First-principles data

| crystal | symmetry | functional | result |
|---|---|---|---|
| CaCsGeTe$_3$ | P$\bar{3}$1m, No. 162 | r2SCAN+rVV10 | volume 39.9 Å³/atom |
| TaCsN$_2$ | I$\bar{4}$2d, No. 122 | hybrid DFT (HSE06) | energy of formation -0.96 eV/atom |